Calculated properties

ωB97M-V//ωB97X-D3(BJ) run on gas-phase ligand exchange Ir(acac)(CO)2 + Si2H6 → IrH(CO)2 + CH3C(O)CHC(CH3)OSiH2SiH3, acac: acetylacetonate (remark: not checked against measurements) finished: enthalpy of the singlet transition state for step 2 of 2 relative to the separated reactants at 298 K = 88.5 kJ/mol
r2SCAN-D4//ωB97X-D3(BJ) run on the gas-phase reaction Ru(C2H5)Cp(CO)2 + B(OH)(OSiH3)2 → Ru(OB(OSiH3)2)Cp(CO)2 + C2H6, second reactant: a molecular model of boron's hydroxyl; surface modeled: silica (remark: not checked against measurements) finished: enthalpy of the singlet transition state for step 1 of 2 relative to the separated reactants at 298 K = 138.0 kJ/mol
PW6B95-D3(BJ)//ωB97X-D3(BJ) run on gas-phase oxidative addition of N2H4 to MoCl4 to form Mo(NH2)2Cl4 (remark: the same calculation in ωB97M-V missed its lab check on activation energies; DFT didn't confirm the whole path; spin-contaminated) finished: enthalpy of the singlet transition state for step 1 of 2 relative to the separated reactants at 298 K = -36.7 kJ/mol
r2SCAN-D4//ωB97X-D3(BJ) run on gas-phase reaction Hf(CH3O)3Cp + HOSiH2OSiH2OH → Hf(OSiH2OSiH2OH)(CH3O)3 + CpH, path: direct proton transfer from the second OH; second reactant: a molecular model of a pair of neighbouring silanols; surface modeled: silica (remark: not checked against measurements) finished: enthalpy of the singlet transition state for step 1 of 2 relative to the separated reactants at 298 K = -25.9 kJ/mol
ωB97M-V//ωB97X-D3(BJ) run on the gas-phase oxidative addition Ir(MeCp) + CH4 → IrH(MeCp)(CH3) (remark: this method missed its lab check on activation energies; DFT didn't confirm the whole path; strong spin-orbit coupling is left out) finished: enthalpy change from the isolated reactants to the transition state of step 2 of 2 on the S = 1 surface at 298 K = -63.5 kJ/mol
ωB97M-V//ωB97X-D3(BJ) run on exchange reaction WOCl4(g) + Al(CH3)3(g) → WO(CH3)Cl3(g) + Al(CH3)2Cl(g) (remark: not checked against measurements) finished: enthalpy of the singlet transition state for step 1 of 2 relative to the separated reactants at 298 K = -44.4 kJ/mol
PBE0-D3(BJ)//ωB97X-D3(BJ) run on gas-phase reaction SiCl(CH3)3 + Si(NH2)4 → Si(CH3)3(NHSi(NH2)3) + HCl, second reactant: a molecular model of an amino group; surface modeled: silicon nitride (remark: not checked against measurements) finished: enthalpy of the singlet transition state for step 2 of 2 relative to the separated reactants at 298 K = -5.4 kJ/mol
ωB97M-V//ωB97X-D3(BJ) (ωB97X-V for some structures) run on exchange reaction MoOCl4(g) + AlH3(g) → MoH(O)Cl3(g) + AlH2Cl(g) (remark: not checked against measurements) finished: enthalpy of the singlet transition state for step 2 of 2 relative to the separated reactants at 298 K = -94.1 kJ/mol
CCSD(T)//ωB97X-D3(BJ) run on protonolysis reaction WCl5(g) + N2H4(g) → W(NH2NH)Cl4(g) + HCl(g) (remark: the same calculation in ωB97M-V missed its lab check on activation energies; a lower saddle may exist; a far lower saddle may exist; strong spin-orbit coupling is left out; its basis overbinds saddles with such heavy atoms, so the barrier is probably too low) finished: transition-state enthalpy at 298 K (relative to the separated reactants, doublet path, step 1 of 2) = -38.5 kJ/mol
PW6B95-D3(BJ)//ωB97X-D3(BJ) run on the gas-phase ligand exchange Pt(MeCp)(CH3)3 + Al(CH3)2Cl → Pt(MeCp)(CH3)2Cl + Al(CH3)3 (remark: not checked against measurements) finished: enthalpy of the singlet transition state for step 1 of 2 relative to the separated reactants at 298 K = 43.7 kJ/mol
ωB97M-V//ωB97X-D3(BJ) run on gas-phase reaction SiCl3(CH2CH2CH3) + Si(NH2)(OSiH3)3 → SiCl2(NH2)(CH2CH2CH3) + SiCl(OSiH3)3, second reactant: a molecular model of an amino group on oxide; surface modeled: silicon oxynitride (remark: not checked against measurements) finished: enthalpy of the singlet transition state for step 2 of 2 relative to the separated reactants at 298 K = 39.3 kJ/mol
PW6B95-D3(BJ)//ωB97X-D3(BJ) run on exchange reaction CuCl(g) + Al(C2H5)3(g) → Cu(C2H5)(g) + Al(C2H5)2Cl(g) (remark: not checked against measurements) finished: enthalpy of the singlet transition state for step 2 of 2 relative to the separated reactants at 298 K = -140.4 kJ/mol
PW6B95-D3(BJ)//ωB97X-D3(BJ) run on the gas-phase ligand exchange TiBr4 + SiH2Cl2 → TiHBr3 + SiHBrCl2 (remark: not checked against measurements; part of the path wasn't followed, so the barrier may be higher) finished: Δ‡H at 298 K referenced to the separated reactants (singlet reaction path) = 100.0 kJ/mol
r2SCAN-D4//ωB97X-D3(BJ) run on gas-phase reaction HCl + Si(NH2)4 → NH3 + SiCl(NH2)3, second reactant: a molecular model of an amino group; surface modeled: silicon nitride (remark: not checked against measurements) finished: enthalpy of the singlet transition state for step 2 of 2 relative to the separated reactants at 298 K = -20.6 kJ/mol
PW6B95-D3(BJ)//ωB97X-D3(BJ) run on gas-phase ligand exchange Rh(acac)3 + BH3 → RhH(acac)2 + BH2OC(CH3)(CHC(CH3)(O)), acac: acetylacetonate (remark: not checked against measurements) finished: enthalpy of the singlet transition state for step 1 of 2 relative to the separated reactants at 298 K = -5.7 kJ/mol
PBE0-D3(BJ)//ωB97X-D3(BJ) run on gas-phase ligand exchange Rh(C2H4)2Cp + Al(CH3)3 → Rh(C2H4)2(CH3) + Al(CH3)2Cp (remark: not checked against measurements) finished: enthalpy of the singlet transition state for step 1 of 2 relative to the separated reactants at 298 K = 72.4 kJ/mol
r2SCAN-D4//ωB97X-D3(BJ) run on gas-phase reaction MoO2Br2 + Si(OCH3)(OSiH3)3 → MoO(OSi(OSiH3)3)(CH3O)Br2, second reactant: a molecular model of a methoxy group; surface modeled: silica (remark: not checked against measurements; part of the path wasn't followed, so the barrier may be higher) finished: Δ‡H at 298 K referenced to the separated reactants (singlet reaction path) = 28.8 kJ/mol
PBE0-D3(BJ)//ωB97X-D3(BJ) run on formation of MoO2I and HI from MoO2I2 and a free H atom via gas-phase abstraction (remark: the same calculation in ωB97M-V missed its lab check on activation energies; the saddle lies below the separated products; part of the path wasn't followed, so the barrier may be higher; a far lower saddle may exist) finished: transition-state enthalpy at 298 K (relative to the separated reactants, doublet path) = -67.0 kJ/mol
r2SCAN-D4//ωB97X-D3(BJ) run on gas-phase oxidative addition of H2 to IrCl3 to form IrH2Cl3 (remark: the same calculation in ωB97M-V missed its lab check on activation energies; a lower saddle may exist; strong spin-orbit coupling is left out) finished: enthalpy change from the isolated reactants to the transition state of step 2 of 2 on the S = 1 surface at 298 K = -43.4 kJ/mol
PW6B95-D3(BJ)//ωB97X-D3(BJ) run on gas-phase ligand exchange Ru(Me-amd)2(CO)2 + AlH3 → RuH(Me-amd)(CO)2 + AlH2(Me-amd), Me-amd: N,N'-dimethylacetamidinate (remark: not checked against measurements; one step's saddle wasn't found in DFT) finished: enthalpy of the singlet transition state for step 1 of 2 relative to the separated reactants at 298 K = -92.2 kJ/mol
PBE0-D3(BJ)//ωB97X-D3(BJ) run on the gas-phase reaction SiCl3(CH2CH2CH3) + Si(NH2)4 → Si(NH2)3(NHSiCl2(CH2CH2CH3)) + HCl, second reactant: a molecular model of an amino group; surface modeled: silicon nitride (remark: not checked against measurements) finished: enthalpy of the singlet transition state for step 1 of 2 relative to the separated reactants at 298 K = 17.8 kJ/mol
r2SCAN-D4//ωB97X-D3(BJ) run on gas-phase protolysis Ru(EtCp)(dmpd) + HCl → Ru(EtCp)Cl + Hdmpd, Hdmpd: 2,4-dimethyl-1,3-pentadiene, dmpd: 2,4-dimethylpentadienyl (remark: the same calculation in ωB97M-V missed its lab check on activation energies) finished: enthalpy of the singlet transition state for step 1 of 2 relative to the separated reactants at 298 K = 4.8 kJ/mol
PBE0-D3(BJ)//ωB97X-D3(BJ) run on gas-phase reaction Al(CH3CH(CH3)O)(CH3)2 + cyclo[OSiH2OSiH2OSiH2OSiH2] → Al(OSiH2OSiH2OSiH2OSiH2OCH(CH3)2)(CH3)2, second reactant: a molecular model of a siloxane ring of four Si; surface modeled: silica (remark: not checked against measurements) finished: enthalpy of the singlet transition state for step 2 of 2 relative to the separated reactants at 298 K = -92.0 kJ/mol
r2SCAN-D4//ωB97X-D3(BJ) run on gas-phase ligand exchange CoCp2 + AlCl3 → CoCpCl + AlCpCl2 (remark: not checked against measurements; spin-contaminated) finished: transition-state enthalpy at 298 K (relative to the separated reactants, doublet path, step 1 of 2) = -8.3 kJ/mol
r2SCAN-D4//ωB97X-D3(BJ) run on addition channel of the gas-phase MoOF4 + BCl3 reaction leading to Mo(BCl2O)ClF4 (remark: not checked against measurements) finished: enthalpy of the singlet transition state for step 2 of 2 relative to the separated reactants at 298 K = 17.4 kJ/mol
PW6B95-D3(BJ)//ωB97X-D3(BJ) run on insertion reaction SiHCl3 + SiH2 → SiH3SiCl3 in the gas phase (remark: the same calculation in ωB97M-V missed its lab check on activation energies; part of the path wasn't followed, so the barrier may be higher) finished: enthalpy of the singlet transition state for step 2 of 2 relative to the separated reactants at 298 K = -29.2 kJ/mol
PBE0-D3(BJ)//ωB97X-D3(BJ) run on exchange reaction WF6(g) + TiCl4(g) → WClF5(g) + TiCl3F(g) (remark: not checked against measurements) finished: enthalpy of the singlet transition state for step 2 of 2 relative to the separated reactants at 298 K = 63.8 kJ/mol
PBE0-D3(BJ)//ωB97X-D3(BJ) run on the gas-phase reaction HN(CH3)2 + Si(OCH3)(OSiH3)3 → CH3OH + Si(OSiH3)3(N(CH3)2), second reactant: a molecular model of a methoxy group; surface modeled: silica (remark: not checked against measurements) finished: enthalpy of the singlet transition state for step 2 of 2 relative to the separated reactants at 298 K = 56.4 kJ/mol
PW6B95-D3(BJ)//ωB97X-D3(BJ) run on gas-phase oxygen transfer Ir(acac)(CO)2 + N2O → IrO(acac)(CO)2 + N2, acac: acetylacetonate (remark: the same calculation in ωB97M-V missed its lab check on activation energies) finished: enthalpy of the singlet transition state for step 2 of 2 relative to the separated reactants at 298 K = 180.6 kJ/mol
r2SCAN-D4//ωB97X-D3(BJ) run on gas-phase silylation reaction Rh(CH2CHCH2)(CO)2 + SiH4 → Rh(SiH3)(CO)2 + CH3CHCH2 (remark: not checked against measurements) finished: enthalpy of the singlet transition state for step 2 of 2 relative to the separated reactants at 298 K = 35.8 kJ/mol
PW6B95-D3(BJ)//ωB97X-D3(BJ) run on gas-phase ligand exchange Rh(cod)Cp + AlCl3 → Rh(cod)Cl + AlCpCl2, cod: 1,5-cyclooctadiene (remark: not checked against measurements) finished: enthalpy of the singlet transition state for step 1 of 2 relative to the separated reactants at 298 K = -17.7 kJ/mol
r2SCAN-D4//ωB97X-D3(BJ) run on addition channel of the gas-phase MoO2Br2 + HCHO reaction leading to Mo(HCOO)(OH)Br2 (remark: not checked against measurements) finished: enthalpy change from the isolated reactants to the transition state of step 1 of 2 on the S = 1 surface at 298 K = 211.9 kJ/mol